Computed values

When CaBiAuSe₃ [P2₁/m] is calculated with r²SCAN+rVV10, the elastic tensor component C11 is 90.2 GPa, the elastic tensor component C12 is 48.9 GPa, the elastic tensor component C13 is 26.7 GPa, the elastic tensor component C22 is 108 GPa, the elastic tensor component C23 is 26.0 GPa and the elastic tensor component C33 is 82.3 GPa.
When orthorhombic WTe₂ is calculated with r²SCAN+rVV10, the plasma frequency ω_p is 0.87 eV, the Fermi velocity v_F (rms) is 2.43 ×10⁵ m/s, the bulk resistivity × electron mean free path is 177 ×10⁻¹⁶ Ω m², the minimum plasma frequency is 0.55 eV, the maximum Drude plasma frequency is 1.03 eV and the resistivity × MFP along the best axis is 138 ×10⁻¹⁶ Ω m².
When Ba₂LaTe₃ [P3̄m1] is calculated with r²SCAN+rVV10, the shear modulus of elasticity is 22.2 GPa, the Young modulus is 56.3 GPa, the ν is 0.27, the volumetric mass density is 5.61 g/cc, the modulus of hydrostatic compression is 40.6 GPa and the universal anisotropy index (5G_V/G_R + K_V/K_R − 6) is 2.4.
When ReTcS₄ [P1̄] is calculated with r²SCAN+rVV10, the in-plane effective electron mass m*_e,∥ is 0.93 m_0, the m_e* (DOS) is 1.9 m_0, the effective density of states in the conduction band at 300 K is 6.5e+19 cm⁻³, the energy difference between the first and second conduction bands is 0.45 eV, the m_h is 1.2 m_0 and the intralayer hole effective mass is 1.4 m_0.